Crystal; Symmetry; Method; B0 [GPa]
ScTi5N4; C2/m; r2SCAN; 205
ZnNi₁₂O₆(OH)₁₀F₄; C2/m; r2SCAN+U; 99
Ba₃O₂(O₂); P6₃mc; r2SCAN; 50
Ti₃TaAl₂; P-6m2; r2SCAN; 137